Computed values

three-step thermal ALD of PtSi (PtCl2(CO)2/SiCl4/H2) on the Si termination of PtSi(011) (axis convention b < a < c), doses: 10 Pa for 2 s then 100 Pa for 10 s then 100 Pa for 10 s, with 5 s purges | a mean-field microkinetic model on optB88-vdW//rev-vdW-DF2 (worse than guessing on published processes) (remark: this model missed its lab check; growth from the precursor alone may be false; the model has no sink for the precursor's carbon, so any that stays limits growth; some by-products' volatility is assumed; saturation is unsure, as dense layers rebuild the surface; no growth of PtSi; that may be false, as this functional puts deposition too far uphill) | net growth per cycle of platinum at a deposition temperature of 300 °C 0.098 atoms/nm² | net growth per cycle of silicon at a deposition temperature of 300 °C 0.049 atoms/nm²